Computed values

| Formula | Space group | Functional | Remark | Result |
|---|---|---|---|---|
| tetragonal Ag10Te | P4/nmm, tetragonal | r2SCAN+rVV10 | - | bulk elastic modulus 97 GPa |
| tetragonal Ba5Cu2Cr2O7Te2 | I4/mmm, tetragonal | DFT (r2SCAN) | - | mass per unit volume 6.39 g/cc; energy relative to the most stable decomposition products 126 meV atom⁻¹; cohesive energy per atom 4.92 eV atom⁻¹ |
| hexagonal LaCo3Pt2 | P6/mmm, hexagonal | DFT (r2SCAN) | the magnetic order is undecided | highest magnetic moment on any atom 2.02 μB; magnetization 0.67 T; magnitude of the spin polarisation of the Fermi-level density of states 65 %; energy advantage of parallel spin alignment over the best alternative arrangement 0.0 meV per magnetic atom |
| hexagonal Sr3GeO | P63/mmc, hexagonal | hybrid DFT (HSE06) | - | computed band gap 1.35 eV |
| Cd(NH3)F2 | R3m | DFT (r2SCAN) | - | total magnetic moment per atom 0.00 μ_B/atom |
| rhombohedral BaPt4P6 | R-3, rhombohedral | DFT (r2SCAN) | - | formation energy from the elements -0.87 eV atom⁻¹ |
| trigonal Ca20PbHgSn6As6Se18 | P-31m, trigonal | DFT (PBEsol) | - | total magnetic moment per atom 0.00 μ_B/atom |
| orthorhombic K6Cu3MnTa2Se4S8 | Fddd, orthorhombic | DFT (r2SCAN) | - | shear modulus 11 GPa; modulus of elasticity 27 GPa |